We ran r²SCAN on the 11 non-hydroxyl O atoms (those within 4 Å of the defect) at interstitial H (charge +1; as a hydroxyl; nearest metals Ga at 2.5 Å, Ga at 2.5 Å, Zn at 2.6 Å, In at 2.9 Å and In at 3.2 Å) in amorphous InGaZnO4 with a low mass density of 4.75 g cm⁻³ (remark: not checked against measurements; a learned potential made the glass; the structure isn't a minimum in HSE06; without the cell's charged background, about 0.2 eV higher per unit of positive charge) and found that its average initial-state O 1s BE shift vs. the same atoms in the defect-free cell is 0.21 eV.